Simulation summary

Au3Ag4Sn2 [C2/m]; r²SCAN+rVV10; density of electronic states g(E) within roughly 0.4 eV on either side of the Fermi level 0.299 states/eV per atom
Y2CuGa [Fm-3m], (110) slab, film thickness 12.3 Å; mBEEF; E_vac − E_F 3.60 eV
YCd2SbO6 [R3], neutral Y-site vacancy, 40-atom cell, chemical potentials of the pure elements; PET-OMat-S (machine-learned potential); defect formation energy 12.84 eV
tetragonal CaTiO3; G0W0+BSE; binding energy of the lowest zero-momentum exciton 0.488 eV; 589 nm refractive index with excitonic contributions included 2.353 [measured: CaTiO3 (perovskite, Pnma): refractive index = 2.34 (natural mineral)]
Mg5Pt2 [C2/c], (001) surface, 7.5 Å film; SevenNet-l3i5 (machine-learned potential); surface energy σ 0.80 J/m^2
Pb2SeTe [Pmn2_1], (100) slab, film thickness 6.8 Å; r2SCAN meta-GGA; ionization potential 4.73 eV
Bi2SSe2, nanosheet; r2SCAN meta-GGA (remark: doubtful); ionization potential 6.59 eV
Y6BiP2Te3 [P-1], substitutional Gd on the Y site (next to 1 Bi, 2 P and 3 Te), 1 in every 18 substituted; r2SCAN meta-GGA; substitution energy E_sub 0.09 eV
CaRuCoAs2 [I-4m2], (100) slab, film thickness 4.0 Å; r2SCAN meta-GGA; magnetic moment per atom 0.21 μB/atom
Cs2Ga2As2O [C2/m], (110) surface, 11.4 Å film; r²SCAN+D4; electron affinity 1.43 eV
SrPd4Si4, (100) film, about 8 Å thick (on the ordered crystal's own axes), with Pt for the outermost Pd; HSE06 hybrid DFT; density of electronic states g(E) within roughly 0.2 eV on either side of the Fermi level 0.234 states/eV per atom
Sc2ZnGa [Fm-3m]; r2SCAN meta-GGA; density of electronic states g(E) within roughly 0.4 eV on either side of the Fermi level 0.582 states/eV per atom
Sr2PdO4 [Pbam], (010) surface, 4.9 Å film; DFT (PBEsol); electron affinity 2.94 eV
TiCu3 [P6_3/mmc], substitutional Mn on the Cu site, 1 in every 18 substituted; MACE-MPA-0 (machine-learned potential); substitution energy E_sub -0.07 eV
Sn4S4TeSe3 [Pm]; r²SCAN+D3(BJ); density of electronic states g(E) within roughly 0.4 eV on either side of the Fermi level 0.073 states/eV per atom; mixing enthalpy with respect to Pmc21 SnSSe and Pmc21 SnSTe 8.781 meV/atom
TiRh6Au2 [Immm]; PET-OMat-S (machine-learned potential); Voigt–Reuss–Hill shear modulus 89.08 GPa; Young's modulus (Voigt–Reuss–Hill average) 232.8 GPa; highest Γ-point phonon frequency of the simulation cell 219.9 cm⁻¹; mixing enthalpy with respect to I4/mmm TiRh8 and I4/mmm TiAu8 46.88 meV/atom; Hill-averaged Poisson ratio 0.307; aggregate compressional wave velocity V_P 4.949 km s⁻¹